Computed values

LDA predicts that RbLiTe in P4/nmm, No. 129 has a hole mass (harmonic mean over directions) of 0.681 m_e.
r2SCAN predicts that AgCdInS3 in Cm (remark: doubtful) has a hole mass (harmonic mean over directions) of 0.981 m_e.
BEEF-vdW predicts that ordered Cd$_{0.6}$Zn$_{0.4}$Te in Cm, No. 8 has a hole mass (harmonic mean over directions) of 0.177 m_e.
rMS-RPBEl gives Cs$_{10}$AgAuO$_{4}$Te$_{2}$ in I4/mmm, No. 139 (remark: doubtful) a hole mass (harmonic mean over directions) of 1.990 m_e.
PBEsol gives Cs2KMoBr3Cl3 in Fmm2 (remark: doubtful) a hole mass (harmonic mean over directions) of 2.769 m_e.
r²SCAN+D3(BJ) gives Li2AlGaTe4 in I-4 a hole mass (harmonic mean over directions) of 0.420 m_e.
PBEsol predicts that Ca3PClI2 in P4/mmm has a hole mass (harmonic mean over directions) of 0.314 m_e, a shear modulus (Hill average) of 22.96 GPa, a Young's modulus (Hill average) of 57.03 GPa, an elastic constant C11 of 90.68 GPa, an elastic constant C12 of 14.91 GPa and an elastic constant C13 of 9.85 GPa.
PBEsol gives Tl$_{2}$ZnSnS$_{4}$ in C2, No. 5 a hole mass (harmonic mean over directions) of 0.655 m_e.
r2SCAN gives Rb2Ga2As2O in C2/m (remark: doubtful) a hole mass (harmonic mean over directions) of 0.403 m_e.
HSE06 predicts that a 2D sheet of ScTl$_{5}$S$_{4}$ in C2/m, No. 12 (2 layers) (remark: doubtful: the cells may differ in a second way, such as a distortion that only some of them made, so their differences needn't come from the stated change) has a hole mass (harmonic mean over directions) of 0.344 m_e.
vdW-DF-C09 gives BaMgGe in P2$_{1}$3, No. 198 a hole mass (harmonic mean over directions) of 0.495 m_e.
r2SCAN gives TaVP$_{2}$O$_{10}$ in P4mm, No. 99 a hole mass (harmonic mean over directions) of 1.759 m_e, a shear modulus (Hill average) of 59.84 GPa, a Young's modulus (Hill average) of 151.4 GPa, a Poisson's ratio (Hill average) of 0.265, a longitudinal speed of sound in a polycrystal of 6.347 km/s and a transverse speed of sound in a polycrystal of 3.591 km/s.